Simulation summary

| crystal | space group | case | measured | functional | remark | net magnetization [μB/atom] |
|---|---|---|---|---|---|---|
| Li$_{4}$MnTe$_{4}$ | No. 121 | - | - | SCAN | - | 0.33 |
| Ca$_{2}$OsBiO$_{6}$ | No. 148 | ε$_{biax}$ = -2% in the (0001) plane | - | LDA | - | 0.28 |
| Yb$_{2}$Eu$_{2}$Bi$_{2}$O | No. 139 | ε$_{biax}$ = +1.5% in the (001) plane | - | r2SCAN | 4f moments left out | 2.00 |
| NiRe$_{2}$O$_{8}$ | No. 147 | collinear up-up-down state | - | HSE12s | - | 0.06 |
| RhC$_{4}$N$_{2}$H$_{4}$Br$_{2}$ | No. 65 | - | - | r2SCAN+rVV10 | - | 0.08 |
| NbFe$_{2}$B$_{4}$ | No. 71 | - | - | BEEF-vdW | - | 0.29 |
| Ti3Cu4 | I4/mmm | +1.2% biaxial strain in the (001) plane | - | PBEsol | - | 0.05 |
| 5H-BaCrO$_{3}$ | - | - | - | OFR2 | not the ground state | 0.40 |
| HfVS$_{2}$Se$_{2}$ | No. 164 | - | - | rVV10+SOC | - | 0.17 |
| Co2Pt | Cm | - | - | LDA | - | 1.23 |
| PuRh$_{2}$Si$_{2}$ | No. 139 | - | - | PBEsol+SOC | not the ground state | 0.95 |
| ZnMn$_{2}$TiO$_{6}$ | No. 146 | - | - | r2SCAN | - | 0.20 |
| Co$_{4}$Pd$_{3}$Ni$_{3}$ | No. 156 | [11$\bar{2}$0] axis strained uniaxially by +2% | - | BEEF-vdW | - | 0.99 |
| TiTaFeCo | No. 216 | - | - | LDA (VWN) | - | 0.30 |
| MnAg2Sn | Fm-3m | on the lattice of MnPd2Sn | - | optB86b-vdW+SOC | - | 0.99 |
| FeAu$_{9}$Zn$_{2}$ | No. 123 | - | - | MS-B86bl | - | 0.27 |
| TlCrIO$_{6}$ | No. 5 | 120° spin spiral | - | HSE06 | - | 0.00 |
| VCrPt$_{6}$ | No. 123 | ε$_{biax}$ = +0.75% in the (001) plane | - | HSE06 | - | 0.49 |
| ScCo$_{2}$ | No. 227 | - | - | HSE06 | doubtful: the cell isn't fully relaxed | 0.88 |
| OsS$_{2}$Br$_{12}$ | No. 12 | - | - | rVV10 | - | 0.13 |
| Gd$_{2}$BiO$_{2}$ | No. 139 | ε$_{biax}$ = +2% in the (001) plane | - | HSE06 | - | 2.80 |
| PuAl$_{2}$ | No. 65 | - | - | r2SCAN | - | 0.00 |
| MnCo$_{2}$Ge | No. 225 | - | saturation moment per atom 1.27 μB (magnetisation measurement) | HSE06 | - | 1.35 |
| MnCu$_{4}$Hg$_{5}$ | No. 123 | ε$_{biax}$ = +2.4% in the (001) plane | - | MS2 | - | 0.42 |